First-principles data

| compound | symmetry | case | functional | result |
|---|---|---|---|---|
| tetragonal Rb2NaYSb2 (rubidium sodium yttrium antimonide) | P-4m2 | temperature: 300 | PET-MAD, anharmonic (SCPH), on a structure that the potential relaxed and DFT didn't | lowest static mode wavenumber in the superlattice at room temperature from SCPH using a machine-learned force field 22 cm-1; static frequency of the softest cell-doubling mode at room temperature (SCPH, machine-learned potential) 22 cm-1; lowest static optical phonon frequency at Γ, if that mode is polar (SCPH, ML potential, 300 K) 54 cm-1; anharmonicity measure σ^A at room temperature (SCPH, MLIP) 0.22; vibrational free energy F_vib at room temperature (SCPH, ML potential) -62.5 meV per atom; SCPH stabilisation temperature with a machine-learned force field 0.0 K |
| cubic CaPb3Br8 (calcium lead bromide) | P-43m | - | r²SCAN, of the electrons alone | double refraction 0.000; refractive index 2.156 |
| trigonal TlPt2S3 (thallium platinum sulfide) | P-3m1 | - | a calculation of effective masses (r²SCAN on HSE06's structure, without spin-orbit coupling) | smallest principal effective mass of holes 0.68 m_e; highest hole effective mass in any crystal direction 1.24 m_e; energy separation to the next band at the valence band maximum 0.39 eV; minimum energy separation to the next conduction band for states near the CBM 0.35 eV; smallest separation ΔE_min to the next band for near-edge hole states 0.18 eV |
| monoclinic Ta2Te3 (tantalum telluride) | C2/m | - | DFT (r2SCAN) | charge-current spin polarization Pj (majority spin positive) 0.0 %; minimum plasma frequency over all directions 1.34 eV; largest plasma energy ħω_p along any direction 2.03 eV; electron mean free path–resistivity product λρ_0 46.7 10⁻¹⁶ Ω m²; ρλ figure of merit along the optimum axis 34.7 10⁻¹⁶ Ω m²; product of bulk resistivity and mean free path along the least favourable axis 71.2 10⁻¹⁶ Ω m² |